Relaxed structures from a DFT study of these cases:
- an N vacancy with added 2 H near the interface of Al2O3 on GaN(0001)
- an N vacancy near the interface of Al2O3 on GaN(0001)

They can include metastable forms and reference structures, such as a clean host or a free molecule. Learned potentials proposed many of the starting structures, and made any amorphous part.

A periodic cell (Al52Ga75H6N74O79, charge -1), relaxed in HSE06:
286
Lattice="11.4785 0 0 -0.4415 11.47 0 -0.3313 -0.3754 23.6772" pbc="T T T"
N 7.846 5.487 0.039
N 0.786 10.079 0.045
N 8.727 2.445 0.117
N 2.518 3.998 0.055
N 10.941 4.774 0.112
N 6.524 0.16 0.236
N 0.323 1.677 0.189
N 4.736 6.257 0.171
N 6.948 8.547 0.153
N 3.89 9.352 0.178
N 1.669 7.054 0.253
N 10.028 7.825 0.301
N 9.141 10.886 0.284
Ga 5.144 1.473 0.67
Ga 2.147 2.19 0.688
Ga 7.341 3.729 0.675
Ga 4.297 4.459 0.743
Ga 2.535 10.615 0.745
Ga 10.464 3 0.766
Ga 1.214 5.229 0.787
Ga 9.563 5.992 0.797
Ga 6.542 6.741 0.774
Ga 3.466 7.564 0.818
Ga 0.328 8.347 0.837
Ga 5.649 9.816 0.829
Ga 10.955 11.326 0.8
Ga 8.283 0.72 0.855
Ga 8.668 9.078 0.887
N 5.169 1.432 2.661
N 2.098 2.189 2.659
N 10.484 2.959 2.713
N 7.379 3.72 2.672
N 4.293 4.482 2.704
N 1.211 5.248 2.73
N 9.592 6.006 2.745
N 6.512 6.778 2.733
N 2.527 10.606 2.709
N 10.939 11.36 2.739
N 8.268 0.68 2.779
N 3.42 7.551 2.751
N 0.337 8.319 2.767
N 8.704 9.081 2.807
N 5.628 9.841 2.765
Ga 3.415 0.922 3.338
Ga 5.622 3.207 3.331
Ga 2.536 3.962 3.35
Ga 6.487 0.172 3.371
Ga 0.338 1.687 3.351
Ga 8.708 2.475 3.368
Ga 10.921 4.738 3.375
Ga 7.822 5.49 3.364
Ga 4.743 6.264 3.365
Ga 1.656 7.03 3.389
Ga 10.041 7.792 3.392
Ga 6.939 8.557 3.413
Ga 3.85 9.338 3.384
Ga 0.781 10.097 3.407
Ga 9.162 10.872 3.399
N 6.494 0.164 5.319
N 3.406 0.914 5.294
N 0.328 1.678 5.303
N 8.714 2.458 5.319
N 5.624 3.215 5.289
N 2.531 3.961 5.299
N 10.909 4.733 5.318
N 7.824 5.507 5.314
N 4.734 6.282 5.317
N 1.641 7.021 5.327
N 10.044 7.794 5.338
N 3.843 9.326 5.332
N 0.767 10.085 5.348
N 9.164 10.865 5.34
N 6.948 8.573 5.353
Ga 5.163 1.439 5.944
Ga 4.297 4.491 5.933
Ga 8.271 0.668 5.956
Ga 2.085 2.182 5.963
Ga 10.487 2.948 5.969
Ga 7.385 3.728 5.958
Ga 1.2 5.233 5.957
Ga 9.589 6.013 5.969
Ga 6.505 6.782 5.965
Ga 3.39 7.538 5.988
Ga 0.331 8.292 6.002
Ga 8.729 9.076 5.982
Ga 5.608 9.848 5.969
Ga 2.529 10.607 5.981
Ga 10.929 11.371 5.986
N -0.101 -0.108 7.931
N 8.276 0.658 7.901
N 5.151 1.45 7.885
N 2.078 2.168 7.915
N 10.488 2.928 7.919
N 7.39 3.735 7.907
N 4.298 4.511 7.874
N 1.179 5.19 7.882
N 9.584 6.017 7.914
N 6.515 6.806 7.907
N 3.356 7.531 7.94
N 0.334 8.281 7.947
N 8.748 9.079 7.931
N 5.599 9.859 7.914
N 2.522 10.602 7.924
Ga 6.491 0.197 8.521
Ga 8.715 2.444 8.537
Ga 5.608 3.233 8.518
Ga 2.547 3.956 8.515
Ga 4.736 6.306 8.529
Ga 6.962 8.607 8.525
Ga 3.403 0.908 8.575
Ga 0.325 1.657 8.614
Ga 10.883 4.726 8.56
Ga 7.825 5.525 8.573
Ga 10.059 7.779 8.603
Ga 3.825 9.311 8.568
Ga 0.765 10.068 8.593
Ga 9.175 10.869 8.581
Ga 1.588 6.944 8.701
N 6.486 0.279 10.449
N 5.605 3.27 10.45
N 4.8 6.36 10.449
N 3.385 0.915 10.526
N 8.726 2.466 10.469
N 2.593 3.96 10.458
N 10.866 4.744 10.509
N 7.82 5.544 10.541
N 6.988 8.688 10.459
N 3.852 9.348 10.507
N 0.761 10.083 10.534
N 9.197 10.893 10.531
N 0.32 1.649 10.609
N 10.087 7.771 10.565
Ga 1.287 5.351 10.897
Ga 5.622 9.969 11.007
Ga 5.133 1.515 11.132
Ga 10.468 2.96 11.126
Ga 7.376 3.725 11.058
Ga 4.335 4.596 11.08
Ga 6.534 6.893 11.098
Ga 8.769 9.118 11.125
Ga 8.264 0.691 11.161
Ga 2.103 2.225 11.157
Ga 2.513 10.591 11.199
Ga -0.091 -0.17 11.289
Ga 9.571 6.011 11.277
Ga 3.532 7.587 11.334
Ga 0.354 8.314 11.295
H 1.945 8.15 11.707
H 2.68 6.183 11.823
H 8.293 0.645 12.701
O 0.887 5.005 12.725
O 5.39 10.242 12.828
O 7.307 3.316 12.873
O 4.826 4.749 12.936
O 6.664 7.452 12.865
O 4.835 1.78 12.962
O 1.86 2.469 13.002
O 9.048 8.976 12.964
O 10.382 2.964 13.078
O 4.197 7.644 13.076
O -0.262 10.691 13.095
O 2.535 10.83 13.079
O 9.07 6.098 13.156
O 0.097 7.809 13.194
Al 0.505 3.574 13.737
Al 8.208 7.627 13.712
Al 5.459 8.707 13.733
Al 5.606 3.23 13.75
Al 8.726 2.891 13.891
Al 4.124 6.094 13.898
Al 0.83 6.345 13.857
Al 4.145 11.154 13.913
Al 10.561 9.187 14.089
Al 1.128 11.046 14.315
Al 2.83 2.357 14.497
O 2.451 6.163 14.57
O 8.691 1.326 14.78
O -0.232 5.237 14.86
Al 9.415 5.713 14.941
O 6.894 8.574 14.928
O 4.384 9.58 14.946
O 4.14 3.48 14.981
O 5.598 0.548 15.072
O 9.565 7.613 15.126
O 0.479 0.716 15.237
O 3.14 0.705 15.162
O 6.682 2.984 15.234
O 8.96 4.031 15.173
O 0.683 9.519 15.211
O 1.364 3.105 15.3
O 9.428 10.245 15.258
Al 10.193 0.501 15.391
O 4.807 6.498 15.493
Al 7.086 1.202 15.64
O 7.521 5.958 15.72
Al 7.946 9.616 15.979
Al 6.394 7.252 16.177
Al 7.462 4.233 16.29
Al 2.784 6.563 16.283
Al 4.566 0.903 16.526
Al 0.671 2.035 16.638
Al 0.045 5.227 16.638
Al 4.158 9.288 16.623
O 7.258 11.082 16.588
Al 4.35 3.994 16.683
O 0.951 6.742 16.679
O 2.76 8.271 16.737
O 10.369 1.576 16.794
Al 0.989 8.743 16.795
O 9.863 5.834 16.964
Al 9.551 7.587 17.053
O 7.945 8.286 17.144
O 6.218 1.487 17.26
O 3.844 2.392 17.295
O 5.926 4.495 17.388
O 3.169 5.19 17.38
O 5.359 8.158 17.384
O 10.759 8.816 17.426
O 0.202 3.7 17.509
O 4.032 10.825 17.501
O 8.533 3.846 17.766
Al 9.524 2.452 18.026
Al 7.153 0.347 18.104
O 1.551 1.407 18.109
O 1.527 9.751 18.425
Al 9.08 5.345 18.716
O 8.527 1.156 18.751
Al 3.307 2.315 18.974
O 9.652 7.151 19.022
Al 1.579 -0.072 19.121
Al 5.053 7.699 19.068
Al 10.333 9.357 19.059
Al 5.88 4.627 19.202
O -0.602 11.06 19.235
Al 2.903 5.337 19.317
O 5.941 10.773 19.286
Al 0.337 3.491 19.366
O 2.166 3.67 19.407
O 4.629 6.017 19.371
O 1.612 6.638 19.423
O 8.734 10.111 19.393
Al 4.117 10.65 19.39
O 10.58 2.221 19.451
O 10.698 4.941 19.507
O 3.733 8.82 19.468
O 3.392 0.581 19.598
Al 1.914 8.44 19.646
Al 9.901 0.516 19.687
O 4.821 3.252 19.692
O 7.53 5.176 19.715
Al -0.243 6.669 19.852
Al 7.157 9.645 19.857
O 6.486 8.078 19.953
O 0.07 8.502 20.093
O 1.576 -0.32 21.111
O 0.53 3.609 21.31
O 3.032 5.16 21.288
O 3.97 10.618 21.339
O 9.342 0.636 21.412
O 6.73 2.078 21.355
O 3.4 2.268 21.549
O 5.789 4.774 21.531
O 2.014 8.62 21.47
Al 5.234 2.93 21.555
O 8.951 3.843 21.589
Al 7.589 5.12 21.649
O 10.768 6.32 21.585
O 7.258 9.737 21.631
Al 3.14 0.442 21.67
O 8.009 6.91 21.736
O 4.819 7.632 21.747
Al 2.237 3.645 21.825
O 10.03 9.261 21.784
Al 0.465 9.578 21.775
Al 8.339 2.128 21.914
Al 10.6 4.509 21.897
Al 6.62 8.06 21.894
Al 4.462 5.89 21.989
Al 3.644 8.989 21.995
Al 8.767 10.475 22.14
Al 9.61 7.528 22.157
H -0.034 1.281 22.848
H 6.227 -0.248 22.894
H 1.335 6.711 22.913
N 3.076 0.499 23.648
N 5.248 2.855 23.65

A periodic cell (Al52Ga75H6N74O79, charge -1), relaxed in HSE06:
286
Lattice="11.4785 0 0 -0.4415 11.47 0 -0.3313 -0.3754 23.6772" pbc="T T T"
N 7.853 5.495 0.036
N 0.788 10.09 0.04
N 8.734 2.457 0.117
N 2.522 4.008 0.052
N 10.946 4.784 0.112
N 6.956 8.559 0.147
N 6.531 0.177 0.23
N 0.328 1.69 0.189
N 4.742 6.267 0.168
N 1.674 7.065 0.249
N 3.897 9.366 0.174
N 10.033 7.835 0.3
N 9.146 10.897 0.281
Ga 5.147 1.485 0.669
Ga 2.15 2.203 0.689
Ga 7.345 3.739 0.673
Ga 4.301 4.468 0.736
Ga 2.538 10.63 0.734
Ga 10.47 3.012 0.769
Ga 1.219 5.241 0.783
Ga 9.569 6.002 0.795
Ga 6.551 6.753 0.764
Ga 3.472 7.577 0.809
Ga 0.333 8.359 0.831
Ga 5.659 9.832 0.815
Ga 10.959 11.341 0.797
Ga 8.29 0.733 0.854
Ga 8.675 9.091 0.883
N 5.171 1.447 2.66
N 2.1 2.207 2.662
N 10.491 2.973 2.718
N 7.382 3.732 2.671
N 4.295 4.49 2.695
N 1.217 5.263 2.727
N 9.599 6.016 2.744
N 6.526 6.792 2.718
N 3.43 7.569 2.744
N 5.643 9.862 2.748
N 2.527 10.631 2.695
N 10.943 11.378 2.736
N 8.278 0.696 2.777
N 0.342 8.335 2.762
N 8.711 9.096 2.803
Ga 3.416 0.942 3.34
Ga 5.625 3.221 3.333
Ga 4.759 6.27 3.335
Ga 3.861 9.371 3.349
Ga 6.496 0.191 3.365
Ga 0.344 1.7 3.359
Ga 8.713 2.49 3.37
Ga 2.539 3.979 3.352
Ga 10.93 4.752 3.378
Ga 7.828 5.502 3.361
Ga 1.662 7.045 3.377
Ga 10.045 7.804 3.383
Ga 6.945 8.571 3.401
Ga 0.786 10.116 3.397
Ga 9.17 10.887 3.399
N 6.504 0.193 5.311
N 3.402 0.941 5.299
N 0.334 1.69 5.316
N 8.721 2.475 5.322
N 5.621 3.233 5.292
N 2.528 3.985 5.306
N 10.922 4.747 5.325
N 7.83 5.517 5.31
N 4.761 6.282 5.276
N 1.657 7.044 5.317
N 10.044 7.804 5.329
N 6.952 8.588 5.34
N 3.859 9.383 5.286
N 0.771 10.104 5.337
N 9.174 10.881 5.342
Ga 5.164 1.456 5.944
Ga 4.295 4.513 5.936
Ga 3.448 7.581 5.881
Ga 11.381 -0.09 6.001
Ga 8.279 0.684 5.957
Ga 2.087 2.211 5.983
Ga 10.492 2.961 5.975
Ga 7.384 3.74 5.959
Ga 1.206 5.259 5.962
Ga 9.592 6.021 5.966
Ga 6.513 6.797 5.958
Ga 0.328 8.316 5.972
Ga 8.732 9.09 5.976
Ga 5.622 9.877 5.951
Ga 2.529 10.629 5.974
N 3.475 7.607 7.782
N 8.287 0.669 7.902
N 5.141 1.466 7.886
N 2.071 2.22 7.943
N 10.495 2.937 7.926
N 7.378 3.738 7.909
N 4.279 4.542 7.884
N 1.178 5.262 7.916
N 9.573 6.011 7.908
N 6.521 6.82 7.903
N 0.324 8.289 7.92
N 8.751 9.086 7.919
N 5.626 9.899 7.892
N 2.509 10.625 7.922
N -0.083 -0.116 7.955
Ga 6.497 0.227 8.523
Ga 8.713 2.452 8.541
Ga 5.588 3.251 8.516
Ga 4.738 6.34 8.515
Ga 1.717 7.056 8.458
Ga 6.963 8.626 8.52
Ga 3.856 9.364 8.526
Ga 3.388 0.934 8.581
Ga 0.324 1.656 8.63
Ga 2.524 4.018 8.567
Ga 10.868 4.736 8.576
Ga 7.811 5.528 8.571
Ga 10.04 7.77 8.601
Ga 0.773 10.039 8.634
Ga 9.18 10.87 8.586
H 2.312 7.218 9.917
N 5.546 3.28 10.448
N 6.476 0.317 10.455
N 3.334 0.949 10.533
N 8.684 2.439 10.472
N 2.483 4.112 10.52
N 10.728 4.655 10.525
N 7.739 5.521 10.533
N 4.757 6.379 10.457
N 9.945 7.728 10.54
N 6.949 8.7 10.454
N 3.886 9.459 10.466
N 9.2 10.875 10.534
N 0.313 1.592 10.621
N 0.785 9.863 10.59
Ga 0.985 5.426 11
Ga 5.635 10.014 11.01
Ga 5.093 1.525 11.143
Ga 10.426 2.874 11.148
Ga 7.333 3.703 11.053
Ga 4.296 4.614 11.083
Ga 6.502 6.902 11.102
Ga 8.739 9.106 11.124
Ga 8.26 0.674 11.169
Ga 2.062 2.283 11.165
Ga 3.577 7.725 11.222
Ga 2.487 10.595 11.203
Ga 9.47 5.977 11.265
Ga 0.311 7.929 11.278
Ga -0.502 11.185 11.296
H 2.126 7.563 11.854
H 8.291 0.615 12.709
O 0.994 4.971 12.819
O 5.395 10.227 12.838
O 7.295 3.319 12.874
O 4.8 4.769 12.936
O 6.696 7.456 12.862
O 4.795 1.829 12.966
O 1.843 2.428 13.017
O 4.235 7.609 13.013
O 9.069 8.987 12.964
O 10.379 2.953 13.098
O -0.25 10.718 13.123
O 2.546 10.818 13.083
O 9.064 6.09 13.163
O 0.109 7.82 13.259
Al 8.235 7.638 13.714
Al 5.475 8.676 13.723
Al 5.599 3.249 13.754
Al 0.512 3.542 13.77
Al 8.713 2.893 13.903
Al 4.16 6.12 13.927
Al 0.84 6.349 13.909
Al 4.146 11.098 13.93
Al 10.591 9.206 14.079
Al 1.143 11.068 14.331
Al 2.857 2.35 14.483
O 2.484 6.201 14.585
O 8.688 1.321 14.78
O -0.244 5.233 14.882
O 6.911 8.58 14.926
O 4.383 9.539 14.944
O 4.148 3.49 14.991
Al 9.405 5.709 14.951
O 5.592 0.536 15.061
O 9.557 7.603 15.138
O 3.138 0.696 15.168
O 6.685 2.981 15.231
O 8.957 4.027 15.187
O 0.706 9.548 15.234
O 0.483 0.73 15.253
O 1.393 3.101 15.317
O 9.445 10.249 15.264
Al 10.199 0.508 15.393
O 4.853 6.531 15.495
Al 7.08 1.194 15.631
O 7.532 5.954 15.747
Al 7.96 9.622 15.974
Al 6.425 7.27 16.191
Al 7.459 4.228 16.303
Al 2.77 6.568 16.305
Al 4.562 0.897 16.524
Al 0.678 2.038 16.647
Al 4.167 9.275 16.63
O 7.257 11.081 16.583
Al 4.348 3.986 16.696
Al 0.036 5.229 16.654
O 0.948 6.742 16.675
O 10.369 1.585 16.797
O 2.763 8.269 16.77
Al 0.996 8.769 16.811
O 9.863 5.839 16.993
Al 9.557 7.593 17.05
O 7.951 8.295 17.147
O 6.213 1.481 17.249
O 3.841 2.384 17.299
O 5.924 4.485 17.396
O 3.176 5.194 17.386
O 5.374 8.166 17.397
O 10.766 8.818 17.434
O 0.204 3.703 17.518
O 4.034 10.819 17.496
O 8.531 3.849 17.778
Al 9.523 2.455 18.03
Al 7.153 0.348 18.098
O 1.547 1.415 18.128
O 1.534 9.762 18.434
O 8.525 1.158 18.749
Al 9.083 5.354 18.722
Al 3.305 2.316 18.98
O 9.658 7.171 19.041
Al 1.575 -0.068 19.134
Al 5.059 7.704 19.076
Al 10.324 9.346 19.071
Al 5.883 4.631 19.207
O -0.604 11.054 19.244
Al 2.907 5.342 19.324
O 5.939 10.78 19.284
Al 0.338 3.491 19.37
O 2.168 3.677 19.413
O 4.633 6.022 19.377
O 1.617 6.644 19.423
O 8.729 10.118 19.391
Al 4.117 10.654 19.388
O 10.577 2.224 19.455
O 10.701 4.948 19.516
O 3.739 8.825 19.477
O 3.397 0.584 19.6
Al 9.899 0.516 19.684
O 4.821 3.257 19.694
O 7.532 5.187 19.717
Al 1.921 8.446 19.65
Al -0.236 6.676 19.859
Al 7.154 9.656 19.859
O 6.493 8.084 19.957
O 0.08 8.508 20.1
O 1.579 -0.311 21.113
O 0.531 3.61 21.312
O 3.034 5.169 21.29
O 3.976 10.628 21.34
O 9.343 0.643 21.411
O 6.735 2.087 21.356
O 3.403 2.275 21.547
O 5.793 4.78 21.529
O 2.021 8.627 21.474
Al 5.238 2.936 21.555
O 8.955 3.852 21.588
Al 7.593 5.128 21.649
O 10.777 6.328 21.592
O 7.258 9.749 21.632
Al 3.146 0.45 21.668
O 8.014 6.917 21.736
O 4.825 7.639 21.747
Al 2.24 3.651 21.822
O 10.03 9.269 21.779
Al 0.468 9.585 21.771
Al 8.345 2.137 21.913
Al 10.603 4.516 21.896
Al 6.626 8.068 21.892
Al 4.467 5.897 21.986
Al 3.651 8.998 21.991
Al 8.768 10.483 22.139
Al 9.615 7.535 22.155
H -0.029 1.298 22.848
H 6.235 -0.224 22.888
H 1.339 6.721 22.909
N 3.08 0.514 23.645
N 5.253 2.865 23.646

A periodic cell (Al52Ga75H6N74O79, charge -2, net moment 1 μB), relaxed in HSE06:
286
Lattice="11.4785 0 0 -0.4415 11.47 0 -0.3313 -0.3754 23.6772" pbc="T T T"
N 7.859 5.482 0.038
N 8.744 2.452 0.123
N 2.534 3.995 0.052
N 10.957 4.775 0.111
N 6.967 8.553 0.092
N 0.817 10.08 0.054
N 6.543 0.164 0.21
N 0.339 1.678 0.18
N 4.75 6.264 0.157
N 1.685 7.055 0.249
N 3.913 9.353 0.164
N 9.138 10.878 0.193
N 10.042 7.818 0.303
Ga 5.166 1.473 0.669
Ga 2.163 2.186 0.681
Ga 7.355 3.729 0.678
Ga 4.312 4.465 0.735
Ga 6.562 6.758 0.743
Ga 2.559 10.617 0.743
Ga 8.311 0.71 0.82
Ga 10.482 3.003 0.765
Ga 1.229 5.231 0.783
Ga 9.577 5.992 0.795
Ga 3.482 7.568 0.807
Ga 0.34 8.348 0.832
Ga 8.679 9.089 0.845
Ga 5.681 9.814 0.796
Ga 10.945 11.32 0.757
N 5.186 1.441 2.656
N 2.112 2.198 2.654
N 10.501 2.97 2.713
N 7.391 3.729 2.672
N 4.306 4.49 2.696
N 1.226 5.258 2.726
N 9.608 6.011 2.744
N 6.532 6.79 2.709
N 3.438 7.562 2.74
N 5.651 9.852 2.737
N 2.543 10.619 2.702
N 10.946 11.368 2.709
N 8.289 0.687 2.753
N 0.351 8.327 2.761
N 8.719 9.092 2.777
Ga 3.43 0.934 3.336
Ga 0.35 1.69 3.342
Ga 5.635 3.218 3.331
Ga 4.765 6.273 3.347
Ga 6.51 0.181 3.354
Ga 8.723 2.481 3.36
Ga 2.548 3.974 3.35
Ga 10.938 4.749 3.381
Ga 7.836 5.502 3.358
Ga 1.672 7.041 3.384
Ga 10.053 7.803 3.381
Ga 6.958 8.568 3.394
Ga 3.873 9.354 3.363
Ga 0.791 10.109 3.392
Ga 9.177 10.878 3.385
N 6.513 0.185 5.303
N 3.416 0.937 5.289
N 0.339 1.692 5.298
N 8.728 2.476 5.314
N 5.634 3.233 5.288
N 2.538 3.984 5.301
N 10.929 4.753 5.324
N 7.839 5.522 5.308
N 4.759 6.291 5.295
N 1.662 7.042 5.318
N 10.058 7.809 5.329
N 6.965 8.588 5.335
N 3.865 9.359 5.304
N 0.777 10.101 5.334
N 9.179 10.88 5.329
Ga 5.176 1.455 5.938
Ga 4.304 4.512 5.936
Ga 11.385 -0.086 5.987
Ga 8.288 0.685 5.951
Ga 2.095 2.206 5.966
Ga 10.501 2.968 5.972
Ga 7.396 3.747 5.959
Ga 1.216 5.266 5.979
Ga 9.602 6.03 5.974
Ga 6.522 6.8 5.962
Ga 3.425 7.566 5.952
Ga 0.347 8.307 6.004
Ga 8.744 9.091 5.979
Ga 5.629 9.868 5.955
Ga 2.539 10.625 5.969
N -0.089 -0.093 7.933
N 8.293 0.683 7.896
N 5.157 1.471 7.878
N 2.081 2.204 7.918
N 10.498 2.958 7.923
N 7.392 3.759 7.911
N 4.295 4.537 7.877
N 1.19 5.251 7.909
N 9.588 6.035 7.918
N 6.536 6.828 7.903
N 3.428 7.582 7.873
N 0.346 8.293 7.945
N 8.76 9.099 7.924
N 5.628 9.892 7.895
N 2.525 10.626 7.909
Ga 6.505 0.224 8.515
Ga 8.721 2.47 8.54
Ga 5.604 3.256 8.517
Ga 2.533 4.001 8.54
Ga 4.752 6.338 8.523
Ga 6.975 8.63 8.528
Ga 3.851 9.351 8.548
Ga 3.402 0.93 8.569
Ga 0.329 1.676 8.614
Ga 10.897 4.761 8.583
Ga 7.833 5.548 8.591
Ga 10.067 7.796 8.615
Ga 0.776 10.068 8.607
Ga 9.185 10.886 8.584
Ga 1.688 7.018 8.726
N 6.493 0.314 10.442
N 5.576 3.288 10.448
N 4.801 6.383 10.444
N 3.367 0.936 10.518
N 8.706 2.485 10.473
N 2.534 4.018 10.481
N 10.823 4.75 10.53
N 6.982 8.714 10.464
N 3.882 9.418 10.476
N 0.763 10.018 10.546
N 9.198 10.909 10.535
N 0.31 1.651 10.608
N 7.794 5.562 10.568
N 10.027 7.782 10.571
Ga 1.211 5.438 11.01
Ga 5.629 10.006 11.001
Ga 5.119 1.527 11.12
Ga 2.087 2.251 11.142
Ga 10.449 2.964 11.127
Ga 7.348 3.741 11.063
Ga 4.297 4.626 11.066
Ga 6.515 6.929 11.121
Ga 8.764 9.138 11.142
Ga 8.267 0.708 11.165
Ga 3.474 7.628 11.241
Ga 2.502 10.589 11.193
Ga 9.54 6.033 11.304
Ga 0.387 8.132 11.293
Ga -0.511 11.275 11.275
H 1.996 8.19 11.84
H 2.708 6.132 11.96
H 8.282 0.656 12.707
O 0.797 4.925 12.808
O 5.417 10.277 12.832
O 7.276 3.34 12.884
O 4.772 4.738 12.921
O 6.672 7.522 12.894
O 4.842 1.752 12.964
O 1.846 2.407 13.006
O 4.202 7.674 13.019
O 9.027 9.045 13.004
O 10.344 2.932 13.097
O -0.249 10.76 13.106
O 2.547 10.856 13.073
O 9.043 6.165 13.23
O -0.006 7.843 13.302
Al 5.571 3.236 13.749
Al 0.488 3.466 13.728
Al 3.933 6.106 13.749
Al 5.445 8.731 13.712
Al 8.203 7.694 13.76
Al 8.693 2.931 13.908
Al 0.694 6.331 13.863
Al 4.159 11.192 13.884
Al 10.577 9.297 14.07
Al 1.153 11.093 14.329
Al 2.809 2.348 14.507
O 2.325 6.206 14.545
O 8.681 1.371 14.794
O -0.342 5.329 14.945
O 4.377 9.585 14.93
O 4.108 3.466 14.967
Al 9.339 5.774 15.039
O 5.58 0.557 15.088
O 6.842 8.518 15.054
O 3.115 0.706 15.178
O 0.471 0.757 15.241
O 8.879 4.083 15.19
O 0.685 9.58 15.232
O 6.635 2.984 15.252
O 1.349 3.123 15.298
O 9.338 7.671 15.305
O 9.435 10.279 15.272
Al 10.182 0.538 15.394
O 4.632 6.379 15.405
Al 7.076 1.205 15.644
O 7.428 5.964 15.877
Al 6.122 7.093 16.039
Al 7.97 9.602 16.028
Al 2.729 6.544 16.249
Al 7.412 4.209 16.339
Al 4.569 0.9 16.542
O 7.27 11.115 16.527
Al 4.148 9.281 16.603
Al 0.675 2.067 16.653
Al 4.312 4.005 16.66
Al -0.013 5.275 16.686
O 0.931 6.76 16.74
O 2.754 8.261 16.704
O 10.377 1.607 16.801
Al 0.987 8.726 16.773
O 9.795 5.865 17.039
Al 9.465 7.634 17.245
O 6.223 1.463 17.293
O 3.863 2.4 17.288
O 5.325 8.059 17.326
O 5.874 4.48 17.405
O 3.129 5.188 17.369
O 0.214 3.733 17.52
O 10.784 8.793 17.454
O 4.042 10.806 17.496
O 8.035 8.687 17.555
O 8.508 3.815 17.784
Al 9.502 2.43 18.041
Al 7.18 0.3 18.085
O 1.617 1.449 18.102
O 1.517 9.749 18.424
O 8.552 1.102 18.748
Al 9.063 5.308 18.755
Al 3.331 2.314 18.968
Al 5.044 7.64 19.037
Al 10.536 9.517 19.028
Al 1.69 -0.038 19.105
O 9.597 7.104 19.095
O -0.052 -0.265 19.196
Al 5.863 4.599 19.219
O 6.061 10.561 19.15
Al 2.878 5.333 19.311
Al 0.343 3.497 19.371
O 2.177 3.663 19.42
O 4.598 5.974 19.369
O 1.606 6.636 19.435
O 3.753 8.797 19.43
Al 7.406 9.337 19.423
Al 4.227 10.606 19.383
O 10.567 2.251 19.455
O 10.704 4.937 19.531
O 8.945 10.15 19.544
O 3.463 0.562 19.577
Al 1.934 8.434 19.643
Al 9.941 0.532 19.713
O 4.834 3.215 19.709
O 7.517 5.118 19.731
O 6.533 7.903 19.85
Al -0.255 6.68 19.863
O 0.096 8.512 20.086
O 1.192 11.13 21.109
O 0.541 3.593 21.314
O 3.029 5.158 21.296
O 4.032 10.605 21.317
O 9.379 0.658 21.426
O 6.749 2.07 21.367
O 7.331 9.63 21.41
O 5.788 4.761 21.534
O 2.052 8.613 21.463
O 3.411 2.251 21.551
Al 5.249 2.918 21.566
O 8.969 3.837 21.595
O 10.806 6.321 21.599
Al 3.185 0.425 21.669
Al 7.596 5.1 21.657
O 8.042 6.872 21.726
O 4.843 7.626 21.697
Al 2.25 3.635 21.821
Al 6.659 8.052 21.781
O 10.104 9.237 21.83
Al 0.502 9.568 21.796
Al 8.363 2.121 21.92
Al 10.616 4.509 21.893
Al 4.468 5.89 21.974
Al 3.684 8.981 21.985
Al 8.759 10.422 22.003
Al 9.63 7.521 22.157
H -0.029 1.297 22.839
H 6.239 -0.238 22.868
H 1.347 6.706 22.908
N 3.103 0.496 23.643
N 5.263 2.855 23.649
